Computed values

At the PBEsol level, Ti4Si3Ge [P2/m] shows an energy of formation of -0.59 eV/atom.
According to LAK, MgMnF₄ [Cmmm] has a net moment of 0.83 μB/atom.